Na2Pd(NO3)4 (P21/c) was studied in r2SCAN shifted to the HSE06 gap, where its refractive index at long wavelengths equals 1.67, its electronic permittivity equals 2.80, its refractive index at 589 nm equals 1.71, its birefringence at long wavelengths equals 0.079, its birefringence at 589 nm equals 0.085 and its Abbe number equals 28.

Within r2SCAN, YPd₂Ga₅ (#71) is found to have a mean Bader charge (Y) of 1.76 e, a mean Bader charge (Pd) of -1.09 e and a mean Bader charge (Ga) of 0.08 e.

ordered Mg₀.₅Zn₀.₅S (#8) was studied in r2SCAN, where its volume equals 21.1 Å³/atom.

LiNbO3-type FeScO₃ was studied in r2SCAN+U, where its electron mass (in the ab plane) equals 10 m_e and its electron mass (along c) equals 10 m_e.

Zr₃GeO (#63) was studied in r2SCAN, where its bulk modulus equals 159 GPa.

Ir₄PdAl₅ (#123) was studied in r2SCAN, where its interband ε2 (0.5 eV) equals 29, its interband ε2 (0.75 eV) equals 24, its interband ε2 (1 eV) equals 42, its interband ε2 (1.25 eV) equals 32, its interband ε2 (1.5 eV) equals 19 and its interband ε2 (2 eV) equals 12.

Within r2SCAN, Rh6Zn5Sb (Immm) is found to have a states at the Fermi level of 0.30 per eV per atom.

Within r2SCAN, Ba2MgSn6 (P-3m1) is found to have a formation energy of -0.47 eV/atom.

BaSnTeO₆ (#163) was studied in r2SCAN shifted to the HSE06 gap, where its refractive index at long wavelengths equals 1.78, its electronic permittivity equals 3.18, its refractive index at 589 nm equals 1.81, its birefringence at long wavelengths equals 0.027, its birefringence at 589 nm equals 0.029 and its Abbe number equals 44.

Within r2SCAN, Ti₃Mo₂Pd (#123) is found to have a mean Bader charge (Ti) of 1.18 e, a mean Bader charge (Mo) of -1.10 e and a mean Bader charge (Pd) of -1.34 e.

Rb₂PdSb₂ (#63) was studied in HSE06, where its calculated least direct gap equals 1.56 eV, its calculated band gap with spin-orbit coupling equals 1.26 eV and its calculated least direct gap with spin-orbit coupling equals 1.52 eV.

LiHBrCl (#8) was studied in r2SCAN+rVV10, where its electron mass within layers equals 0.56 m_e, its electron density of states mass equals 0.47 m_e, its effective density of conduction states at 300 K equals 8.2e+18 per cm³, its distance to the next conduction band equals 1.84 eV, its hole mass equals 1.9 m_e and its hole mass within layers equals 1.4 m_e.